Calculated properties

With ωB97M-V//ωB97X-D3(BJ), we obtain for the gas-phase ion-pair formation e⁻ + ZnH(NMe2) → ZnH⁺ + NMe2⁻ + e⁻ (remark: not checked against measurements) a thermochemical threshold at 0 K of 10.30 eV. With ωB97M-V//ωB97X-D3(BJ), we obtain for the gas-phase dissociative ionization e⁻ + AlBr3(PMe3) → AlBr3 + PMe3⁺ + 2 e⁻ (remark: not checked against measurements) a thermochemical threshold at 0 K of 9.36 eV. With ωB97M-V//ωB97X-D3(BJ), we obtain for the gas-phase dissociative ionization e⁻ + Mo(iPr)Cl5 → MoCl5 + iPr⁺ + 2 e⁻ (remark: not checked against measurements) a thermochemical threshold at 0 K of 7.69 eV. With B2GP-PLYP-D3(BJ)//ωB97X-D3(BJ), we obtain for the gas-phase dissociative electron attachment e⁻ + TaO2 → TaO⁻ + O (remark: not checked against measurements; spin-contaminated) a thermochemical threshold at 0 K of 6.19 eV. With PBE0-D3(BJ)//ωB97X-D3(BJ), we obtain for the gas-phase dissociative ionization e⁻ + V(NH2) → V⁺ + NH2 + 2 e⁻ (remark: not checked against measurements) a thermochemical threshold at 0 K of 10.15 eV. Calculations on the gas-phase dissociative ionization e⁻ + Al(iPr)Cl → Al(iPr) + Cl⁺ + 2 e⁻ with PBE0-D3(BJ)//ωB97X-D3(BJ) (remark: not checked against measurements) yield a thermochemical threshold at 0 K of 16.78 eV. With CCSD(T)//ωB97X-D3(BJ), we obtain for the gas-phase dissociative electron attachment e⁻ + YMeCl2 → YMeCl + Cl⁻ (remark: not checked against measurements) a thermochemical threshold at 0 K of 1.84 eV. With ωB97M-V//ωB97X-D3(BJ), we obtain for the ionizing collision of an electron with a free BFBr molecule producing BF + Br⁺ + 2e (remark: not checked against measurements) a thermochemical threshold at 0 K of 13.61 eV.